r2SCAN meta-GGA run on Hf3CN [Fddd] finished: magnetization M = 0.0 Bohr magnetons per atom
r2SCAN meta-GGA run on Al20Si4P15 [I-4m2] finished: spectral bandwidth of optical hyperbolicity = 0.33 eV, chroma C* = 5, CIE 1976 lightness (L*) = 62, a* (redness/greenness) = -3, b* = -4, smallest eigenvalue of the plasma frequency tensor = 0.00 eV
r2SCAN meta-GGA run on SrAl2GeO6 [P21/c], (10-1) surface finished: surface energy σ = 1.2 J m⁻²
r2SCAN+rVV10 run on TlInO2 [R-3m] finished: ρ_calc = 9.57 g/cm³, energy above the convex hull of competing phases = 57 meV/atom, E_coh per atom = 4.07 eV atom⁻¹
Boltzmann equation in r2SCAN run on ordered Ga0.5Al1.5O3 [R3], temperature: 300, grain: 20 finished: Tr(κL)/3 at room temperature from DFT (r2SCAN) and the Boltzmann transport equation = 18.61 W/(m K), lattice thermal conductivity along the least conductive direction at room temperature (BTE, r2SCAN) = 18.11 W/(m K), r2SCAN Boltzmann-transport lattice thermal conductivity anisotropy (highest/lowest direction) at room temperature = 1.08, mean relative phonon linewidth at room temperature (BTE, r2SCAN) = 1.01 %, wave-like tunneling fraction of the lattice thermal conductivity at room temperature from the Boltzmann transport equation with r2SCAN = 2.41 %, r2SCAN orientationally averaged lattice thermal conductivity κ_lat for 20 nm grains at room temperature = 5.9 W/(m K)
strained cells' stresses (r2SCAN) run on Ag2InAlO4 [P-3m1] finished: AMSET input longitudinal modulus = 196 GPa
r2SCAN+rVV10, from the Fermi surface run on Sc13Os3Te8 [P-4n2] finished: ⟨ħω_p⟩ = 1.11 eV
r2SCAN meta-GGA run on Ba2AlNbO6 [Fm-3m] finished: bulk modulus K = 175 GPa
Boltzmann equation in r2SCAN+rVV10 run on ZnInNS [P3m1], temperature: 300, grain: 20 finished: Tr(κL)/3 at room temperature from DFT (r2SCAN) and the Boltzmann transport equation = 40.83 W/(m K), lattice thermal conductivity along the least conductive direction at room temperature (BTE, r2SCAN) = 30.50 W/(m K), r2SCAN Boltzmann-transport lattice thermal conductivity anisotropy (highest/lowest direction) at room temperature = 1.51, mean relative phonon linewidth at room temperature (BTE, r2SCAN) = 0.64 %, wave-like tunneling fraction of the lattice thermal conductivity at room temperature from the Boltzmann transport equation with r2SCAN = 0.14 %, average lattice thermal conductivity at room temperature for a grain size of 20 nm (r2SCAN+rVV10) = 6.03 W/(m K)
a learned potential, harmonic, on a structure that the potential relaxed and DFT didn't run on HfV2O7 [Pa-3], element: V finished: frequency of the softest zone-centre optic mode with a machine-learning interatomic potential (negative when imaginary) = 42 cm⁻¹, MLIP highest zone-center phonon frequency without the non-analytical correction = 1065 cm⁻¹, lowest vibrational wavenumber among modes that double the unit cell (machine-learned force field, negative when imaginary) = -23 cm⁻¹, largest imaginary phonon frequency from a machine-learning potential (given as negative, 0 if none) = -23 cm⁻¹, highest phonon frequency from a machine-learned interatomic potential = 1066 cm⁻¹
r2SCAN, for the best-conducting or the mean polarisation run on ZnSc8Ti9N18 [C2/m] finished: lowest plasmon resonance energy (max-conductivity or avg. polarization) = 1.85 eV
HSE06 hybrid DFT run on MgZr4N6 [P-1] finished: calculated minimum direct energy gap = 1.64 eV, ρ_calc = 5.62 g/cm³, energy above the convex hull of competing phases = 38 meV/atom